DFT results

crystal & symmetry & system & method & remark & result \\
\hline
orthorhombic LaIrIn$_{2}$ & Cmcm, orthorhombic & (001) surface plane, thickness t = 8.1 Å & r2SCAN+SOC & doubtful: it includes the strain energy of another functional's geometry & specific surface energy 1.14 J/m^2 \\
monoclinic Ga$_{2}$Ge$_{2}$O$_{7}$ & C2/m, monoclinic & - & GGA-PBEsol & - & transverse wave speed c$_{T}$ in a polycrystalline solid 3.275 km/s; Debye temperature from elastic constants 486.9 K \\
rhombohedral RhPt$_{3}$Al$_{4}$ & R3, rhombohedral & Pb$_{Al}$ defect (next to 6 Al, 5 Pt and 2 Rh), site fraction 1/16 & r2SCAN+SOC & - & density of electronic states g(E) within roughly 0.4 eV on either side of the Fermi level 0.374 states/eV per atom \\
orthorhombic TaNb$_{2}$WP$_{4}$ & Pmm2, orthorhombic & neutral Vac$_{Nb}$ defect (site 1 of 2), 32-atom supercell & HSE & doubtful: the average over energy may be far from the value at the Fermi level itself, and can even change the other way & density of electronic states g(E) within roughly 0.4 eV on either side of the Fermi level 0.254 states/eV per atom \\
Ti7Cr6 & R-3m & - & GGA-PBEsol & - & atomic volume 13.9 Å^3/atom \\
cubic NaBa$_{2}$O$_{6}$At & Fm-3m, cubic & - & GGA-PBEsol & - & lattice constant a 8.458 angstrom; mass density 6.626 g/cm^3; mean NN distance 2.212 angstrom; average bond length from Ba to its 12 closest atoms 2.993 angstrom \\
monoclinic Cu$_{2}$HgSiS$_{2}$Se$_{2}$ & C2, monoclinic & neutral Vac$_{S}$ defect, 32-atom supercell & HISS & - & computed largest eigenvalue gap in the neighborhood of the Fermi level 1.416 eV; computed energy of the lowest unoccupied state relative to the highest occupied state 1.416 eV \\
orthorhombic CaMgTi$_{4}$O$_{8}$ & Amm2, orthorhombic & - & GGA-PBEsol & - & transverse wave speed c$_{T}$ in a polycrystalline solid 4.478 km/s; Debye temperature from elastic constants 689.6 K \\